formula, space group, theory, volume [Å³/atom]
ZnBa, Pm-3m, MS1, 34.4
InScNa2I6, R3, r2SCAN meta-GGA, 39.6